Computed values

Task: estimate the transition-state theory on r²SCAN+rVV10 result for (2,4-dimethylpentadienyl)(ethylcyclopentadienyl)ruthenium adsorbed on a full inhibitor layer of butylphosphonic acid (bound by BuPO3H2 + OH* → PC4H10O3* + H2O; 0.7 per nm²) on methylated amorphous SiO2 (a model of SiOCH), with 2.8 Si-CH3 and 1.4 OH per nm² (1.45 nm² cell) (remark: not checked against measurements; one patch of a glass that a learned potential made; the slab may have a lower form; with estimated vibrations).
Answer: Arrhenius activation energy of molecular desorption at 250 °C 0.74 eV, log₁₀ of the Arrhenius prefactor for desorption of the intact molecule, in s⁻¹, at 250 °C 18.9, log10 of the molecular desorption rate constant in s⁻¹ at 150 °C 10.0, log10 of the molecular desorption rate constant in s⁻¹ at 250 °C 11.7 and log10 of the molecular desorption rate constant in s⁻¹ at 350 °C 12.9